Calculated properties

We ran PBEsol on HSE06 geometries on the C(Si)–Zn(Si) center in diamond cubic elemental silicon (charge -1, spin 1/2, about Cs symmetry, nucleus: Si with 3 Si at 2.34 to 2.36 Å and 1 Zn at 2.42 Å, 3.78 Å from the atom with the most spin) (remark: rough, as it's sensitive to the k-mesh; the isotropic part lacks core polarization) and found that its isotropic part of the ²⁹Si hyperfine tensor is 6.35 MHz and its silicon-29 dipolar hyperfine coupling constant (A∥ − A_iso)/2 is -1.14 MHz.